| crystal | case | theory | remark | log₁₀(r(Mo(110))/r(hydroxylated SiC)), T = 250 °C | log₁₀(r(Mo(110))/r(hydroxylated SiC)), T = 400 °C | log₁₀(r(Mo(110))/r(hydroxylated SiC)), T = 550 °C |
|---|---|---|---|---|---|---|
| bare Mo(110) versus 4H-SiC(0001), with one OH on each top Si atom | initial uptake of MoOCl4 with no inhibitor, P_prec = 10 Pa | transition-state theory on r2SCAN+rVV10 (no better than guessing on published processes) | this method missed its lab check on sticking probabilities; first steps on ideal surfaces, not a film's selectivity; this approach missed its lab check on selectivity; uptake on Mo(110) may be too high; uptake on hydroxylated SiC may be too high | 10.9 | 9.7 | 8.9 |